r2SCAN+rVV10 gives a top Al atom (originally bonded to 3 O) carrying 3 Cl and 1 NH3 (the surface has 3 H on its O atoms) on clean α-Al<sub>2</sub>O<sub>3</sub>(0001) surface (1.37 nm² cell) (remark: a state may be metastable) a Bader partial charge on the aluminum atom of 2.51 e, a sum of the Bader charges of the ligands of -2.50 e, a displacement of the Al atom toward the vacuum of 2.00 angstrom, a shortest aluminum–surface bond length of 1.80 angstrom and a number of bonds anchoring the aluminum atom to the surface that remain of 1.

PBEsol on HSE06 geometries predicts that a Zn-on-Ga antisite defect adjacent to a Ga-on-Zn antisite defect in InGaZnO<sub>4</sub> (indium gallium zinc oxide) (space group P2/m, #10) (Ga and Zn ordered in rows, charge +1, spin 1/2, about C1 symmetry) has a net spin magnetization summed over all Ga sites of -0.01 electrons, a net spin magnetization summed over all In sites of 0.00 electrons, a net spin magnetization summed over all O sites of 0.89 electrons and a net spin magnetization summed over all Zn sites of 0.12 electrons.